First-principles data

* dangling bond of C3≡Si• type near the SiO2 interface with both polar faces of 4H-SiC (model 3), 0.7 Å into the 4H-SiC from interface 1, the Si face, (0001), of 4H-SiC against SiO2, Fermi level at the VBM of 4H-SiC, against H2 molecules: r²SCAN (remark: one site in one model; not checked against measurements) formation energy from the H-passivated site (charge +1) 0.50 eV, formation energy from the H-passivated site (charge 0) 1.57 eV, formation energy from the H-passivated site (charge -1) 4.01 eV
* β-Si3N4(0001) with 6.0 OH and 6.0 NH per nm², band of the bend of NH bonded to two Si (mixed with the antisymmetric Si-N stretch of NH bonded to two Si; the higher in wavenumber of 2 such; 9 modes per cell), 1.5 nm² cell: r²SCAN+rVV10 (remark: such values missed their lab check in r2SCAN+rVV10) harmonic wavenumber (intensity-weighted mean) 1193 cm-1, harmonic wavenumber with D in place of H 1033 cm-1
* NH2⁺ formation by elimination of neutral GeF from gas-phase GeF(NH2)⁺: ωB97M-V//ωB97X-D3(BJ) (remark: not checked against measurements) dissociation energy at 0 K 5.35 eV
* α-cristobalite SiO2(101) with 4.9 single silanols per nm², band of the O-H stretch of weakly hydrogen-bonded OH bonded to Si (one mode per cell) at the reacting site after the step O-H* + HfCp(NMe2)3 → O-Hf(C5H5)(NMe2)2* + HNMe2, 1.6 nm² cell: rev-vdW-DF2 (remark: such values missed their lab check in r2SCAN+rVV10; the product may have lower forms) harmonic wavenumber 3572 cm-1
* elementary step cyclo[CH(SiI)CHCHCHCH]_ads → Cp_ads + SiI_ads at the silicon-terminated Mo3Si(110) surface: rev-vdW-DF2 (remark: this method missed its lab check; the barrier may be far too high, as the path may not begin at the reactant's lowest pose; no saddle was found on the path) energy of the proposed path's top above the adsorbed reactant 0.59 eV
* zinc-blende ZnS(110), with one H2S for each top Zn, a third of them split into SH and H, band of the torsion of SH bonded to Zn (mixed with the bend of SH bonded to three Zn; the higher in wavenumber of 2 such; one mode per cell), 1.2 nm² cell: rev-vdW-DF2 (remark: not checked against measurements) infrared intensity (per cell, field normal to the surface) 0.1 km/mol
* Li and Hf co-doped wurtzite GaN (4.17% and 8.33% of cation sites, respectively), zero stress, one Ga42Hf4Li2N48 special quasirandom structure (SQS): PBEsol (remark: not checked against measurements) lattice constant a 3.217 Å, lattice constant c 5.204 Å
* the gas-phase reaction Hf(MeCp)2Me(OMe) → Hf(MeCp)2(OMe) + Me: ωB97M-V//PBE0-D3(BJ) (remark: not checked against measurements) bond dissociation enthalpy at 298 K 280.3 kJ/mol, Gibbs energy of reaction at 298 K and 1 bar 230 kJ/mol, Gibbs energy of reaction at 500 K and 1 bar 196 kJ/mol, Gibbs energy of reaction at 700 K and 1 bar 163 kJ/mol
* a single Ti adatom on Cu(110): transition-state theory on PBEsol with r²SCAN+rVV10's prefactor (remark: the same calculation in r2SCAN+rVV10 missed its lab check on barriers; the adatom is metastable, as it's lower once it enters or rearranges the surface; the prefactor is assumed, and may be tenfold off) rate per path of exchange with a surface atom (25 °C) 4.2e+10 s⁻¹, rate per path of exchange with a surface atom (100 °C) 9.6e+10 s⁻¹
* CH2CCHC(CH2)O adsorbed on the NiSi (010) facet terminated by nickel and silicon (b axis shortest, c axis longest): RPBE//rev-vdW-DF2 (remark: the same calculation in rev-vdW-DF2 missed its lab check) formation energy (against CH4(g), H2O(g) and H2(g)) 6.10 eV
* diffusion of the Si vacancy in bulk fluorite CoSi2: r²SCAN (remark: not checked against measurements) migration barrier 1.91 eV
* amorphous 5:1:3 indium-gallium-zinc oxide, O atom (bonded to 3 In and 1 Zn at 2.09 to 2.30 Å), defect-free, melt-quenched sample 2: HSE06 on r²SCAN geometries (remark: such values missed their lab check; a learned potential made the glass) quadrupole coupling C_Q of ¹⁷O 3.91 MHz
* amorphous 4:2:3 indium-gallium-zinc oxide, In atom (neighbours O at 2.09, 2.12, 2.14, 2.21 and 2.42 Å; nearest metal In at 3.07 Å; 4.55 Å from the defect) at an O vacancy (charge +1; the missing O was bonded to 4 In; nearest metals In at 2.2 Å, In at 2.3 Å, In at 2.4 Å, In at 2.5 Å and In at 3.2 Å): r²SCAN (remark: not checked against measurements; a learned potential made the glass; it may ionize in a larger cell; this method's Ga and In couplings were 30 to 70% too small in two measured radicals; the isotropic part lacks core polarization; this form is never the stable one in HSE06) isotropic ¹¹⁵In hyperfine coupling 371 MHz, principal ¹¹⁵In hyperfine value (smallest in size) 368 MHz, principal ¹¹⁵In hyperfine value (middle in size) 369 MHz, principal ¹¹⁵In hyperfine value (largest in size) 376 MHz
* wurtzite GaN with Ge on 18.8% of the cation sites and compensating vacancies on 6.25% of the cation sites, stress-free, one quasi-random Ga36Ge9N48 cell, lowest unconstrained path found for polarization reversal in 48 formula units: PBEsol (remark: not checked against measurements) switching barrier 88.4 meV per formula unit
* cubic GaP, gallium–phosphorus divacancy (V_Ga–V_P), charge -3, spin 1/2, about Cs symmetry, nucleus: Ga with 4 P at 2.35 to 2.37 Å, 3.95 Å from the atom with the most spin, mean of 2 alike: HSE06 (remark: the isotropic part lacks core polarization) principal ⁶⁹Ga hyperfine value (smallest in size) 139 MHz, principal ⁶⁹Ga hyperfine value (middle in size) 141 MHz, principal ⁶⁹Ga hyperfine value (largest in size) 157 MHz
* amorphous InGaZnO4, O atom (bonded to 1 In, 2 Ga and 1 Zn; 2.74 Å from the defect) at an O vacancy (charge +2; the missing O was bonded to 2 In and 2 Ga; nearest metals Ga at 2.2 Å, In at 2.3 Å, Ga at 2.3 Å, In at 2.7 Å and Zn at 3.0 Å): LAK on r²SCAN geometries (remark: such values missed their lab check; a learned potential made the glass; includes a lasting rearrangement of the glass) quadrupole coupling C_Q of ¹⁷O -3.26 MHz